Computed values

| compound | system | functional | remark | result |
|---|---|---|---|---|
| amorphous Si3N4 with 4.3×10¹⁴ cm⁻² NH2 and 4.3×10¹⁴ cm⁻² NH | reaction N-H* + SiH2(NEt2)2 → N-SiH2(NEt2)* + HNEt2 (SiH2(NEt2)2 = bis(diethylamino)silane), 2.33 nm² cell | r2SCAN+rVV10 | one patch of a glass that a learned potential made; the slab has a lower form | Bader charge of the reacting H atom at the transition state 0.47 e; Bader charge of the reacting Si atom at the transition state 3.00 e |
| OH-terminated amorphous HfO2 (6.7 OH nm⁻²) | reaction O-H* + Hf(NEtMe)4 → O-Hf(NEtMe)3* + HNEtMe (Hf(NEtMe)4 = tetrakis(ethylmethylamido)hafnium) at a full inhibitor layer of (dimethylamino)trimethylsilane (bound by SiMe3(NMe2) + H* → SiC3H9* + C2H7N; 2.5 per nm²), less one molecule per cell,, 1.19 nm² cell | r2SCAN+rVV10 | one patch of a glass that a learned potential made | Bader charge of the reacting H atom at the transition state 0.55 e; Bader charge of the reacting Hf atom at the transition state 2.50 e; Bader charge of the reacting N atom at the transition state -1.25 e |